Simulation summary

## Mg4YSe5 [I4/mmm]
PET-OMAD-S (machine-learned potential) results
energy of formation: -1.37 eV/atom